Compound; Space group; Functional; Tc (μ* = 0.10) [K]; Tc (μ* = 0.16) [K]
Y2AgS (yttrium silver sulfide); Cmcm; r²SCAN; 0.42; 0.00
La2RhSi3 (lanthanum rhodium silicide); P6/mmm; r²SCAN; 0.00; 0.00
SrPdAs; P63/mmc; r²SCAN; 1.7; 0.56
Pt5InAs (platinum indium arsenide); P4/mmm; PBEsol + SOC; 0.00; 0.00
MoSi2-type Hf2Cu; I4/mmm; r²SCAN; 0.00; 0.00
ScIr2In intermetallic; P4/mmm; r²SCAN; 0.00; 0.00
niobium tin carbide MAX phase; -; PBEsol + SOC; 1.0; 0.15
NiAsSe; P2_13; r²SCAN; 0.00; 0.00
SrPdSi; P213; r²SCAN; 0.00; 0.00
Y3Ni6Al2 intermetallic; Im-3m; r²SCAN; 0.00; 0.00
Ti3GeN2; P63/mmc; r²SCAN; 5.0; 1.7
Ca2Cu2Ga intermetallic; Immm; r²SCAN; 0.11; 0.00
Sc3SnC (scandium tin carbide); Pm-3m; r²SCAN; 0.00; 0.00
Lu2Cu2In intermetallic; P4/mbm; r²SCAN; 0.83; 0.18
ZrNiBi intermetallic; F-43m; PBEsol + SOC; 3.0; 1.3
La2Mg4RhAg intermetallic; Amm2; r²SCAN; 0.21; 0.00
LaZn2Al2 intermetallic; I4/mmm; r²SCAN; 0.00; 0.00
CuGeAsTe; R3m; PBEsol + SOC; 0.00; 0.00
YNi2Al3 intermetallic; P6/mmm; r²SCAN; 0.00; 0.00
ZrMoSi (zirconium molybdenum silicide); Pnma; r²SCAN; 0.52; 0.00
BaSr2Al2Sn2; Immm; r²SCAN; 0.16; 0.00
purple plague (AuAl2); Fm-3m; r²SCAN; 0.32; 0.00
Y2PS; R-3m; r²SCAN; 0.00; 0.00
HfCuGe2 (hafnium copper germanide); P4/nmm; PBEsol + SOC; 0.93; 0.15
YAg intermetallic; Pm-3m; r²SCAN; 0.16; 0.00
LaNi2Si; R-3m; r²SCAN; 0.30; 0.00
Sc6As5S; C2/m; r²SCAN; 0.00; 0.00
ThCu2 intermetallic; P6/mmm; PBEsol + SOC; 1.2; 0.35
NaCl-type scandium bismuthide; -; r²SCAN; 0.00; 0.00
FeB-type thorium monosilicide; -; r²SCAN; 1.4; 0.37
Sc2MgGa2 intermetallic; P4/mbm; r²SCAN; 0.88; 0.13
La2Ir2Cu; Immm; PBEsol + SOC; 2.3; 1.0